First-principles data

Task: estimate the r2SCAN result for a Zn atom (with a share of the trapped electrons; neighbours O at 1.93, 1.95 and 2.08 Å; nearest metal Zn at 2.44 Å; 1.69 Å from the defect) at an O vacancy with one H 3.7 Å away (charge -1; as H on metal; the missing O was bonded to 4 Zn; the metals nearest to the vacant site are Zn at 1.3 Å, Zn at 1.7 Å, Zn at 1.7 Å, Zn at 2.8 Å and In at 3.3 Å) in a-In-Zn-O (cation ratio In:Zn = 1:3) (remark: such values missed their lab check; a learned potential made the glass; it may ionize in a larger cell; metals trap two of the electrons, and in HSE06 such forms are almost never as stable as charge +1; includes a lasting rearrangement of the glass; the sign means little, as η is near 1).
Answer: quadrupole coupling C_Q of ⁶⁷Zn 24.5 MHz and field-gradient asymmetry η 0.97

Q: What does LAK on r2SCAN geometries give for Pb-doped 4H-SiC (P6₃mc, 1.56% of Si sites substituted, 7.6×10²⁰ cm⁻³) (periodic array of neutral dopants, site beside 4 C (hexagonal), at the undoped r2SCAN lattice, site symmetry 3m, no spin-orbit coupling) (remark: not checked against measurements; another form is close in energy, and other methods may prefer it)?
A: The shift on doping of the lowest level into which the valence band edge splits is -0.342 eV, the spectral weight of the lowest level into which the valence band edge splits is 10 %, the shift on doping of the second-lowest level into which the valence band edge splits is 0.041 eV and the spectral weight of the second-lowest level into which the valence band edge splits is 87 %.

Q: What does ωB97X-D3(BJ) give for an intermediate of the gas-phase ligand exchange MoOCl3 + Zn(C2H5)2 → MoO(C2H5)Cl2 + Zn(C2H5)Cl (doublet, with both the old and the new bonds, off the path)?
A: The entropy at 298 K and 1 bar relative to the separated reactants is -189.2 J/(mol K), the Cl-Zn distance (additional bond between the two reactants) is 2.59 Å, the Cl-Zn Mayer bond order (additional bond between the two reactants) is 0.29, the total Hirshfeld charge on the first reactant's atoms is -0.16 e and the net spin population on the first reactant's atoms is 0.98.

Task: estimate the rev-vdW-DF2 result for the band of the Si-O stretch of OH bonded to Si (mixed with the bend of OH bonded to Si; motion of the slab's own bonds; 8 modes per cell) at the reacting site before the step O-H* + HfCl4 → O-HfCl3* + HCl on hydroxylated (101) face of α-cristobalite SiO$_2$ with 4.9 OH nm⁻² present as single silanols (1.6 nm² cell).
Answer: mean length of the stretching bonds 1.644 Å

Task: estimate the HSE06 ΔSCF on r2SCAN+rVV10 geometries result for a surface In atom (bonded to 5 O, and to F of the adsorbate; 1.4 Å below the adsorbate-free surface's top heavy atom; one of 2 alike) beside reacted MoF6 (split into F5MoO (with O from the slab, on In) and F (on In)) on hydroxylated bixbyite In2O3(111), with 3.4 bridging OH per nm² (coverage 0.56 per nm²) (remark: its lab check passed, but had no case like this; other products may be lower).
Answer: core-level In 3d5/2 binding-energy shift (relative to the substrate's own line) 0.56 eV

Task: estimate the r2SCAN result for H_i in the interfacial region of Si$_4$O$_5$N$_2$ on Si(001) (0.0 Å into the amorphous Si4O5N2 from interface 1, bonded to 1 Si at charge +1, bonded to 1 Si at charge -1, Fermi level at the VBM of Si, against H2 molecules) (remark: one site in one model; includes a wider rearrangement of the stack; its rebonding leaves an atom further out short of a bond; not checked against measurements).
Answer: formation energy (charge 0) 0.23 eV

Q: What does rev-vdW-DF2 give for an ordered monolayer of the carboxylic acid C5H10O2 (R-COOH → RCOO* + H*, R = butyl, H* on a surface anion) on bare β-Ga2O3(010) (1.46 molecules per nm², 1 per cell) (remark: this kind of calculation missed its lab check)?
A: The monolayer thickness (from the uncoated surface's top atom to the molecules', not counting H) is 3.5 Å.

Task: estimate the binary-encounter-Bethe (BEB) theory on G0W0 levels//ωB97X-D3(BJ) result for gaseous Mo(acac) (name: (acetylacetonato)molybdenum) (remark: not checked against measurements; a ground state's spin is unsure).
Answer: total electron-impact ionization cross section at 8 eV 0.621 Å², total electron-impact ionization cross section at 10 eV 1.83 Å², total electron-impact ionization cross section at 12 eV 3.25 Å², total electron-impact ionization cross section at 15 eV 5.59 Å², total electron-impact ionization cross section at 20 eV 10.2 Å² and total electron-impact ionization cross section at 30 eV 16.6 Å²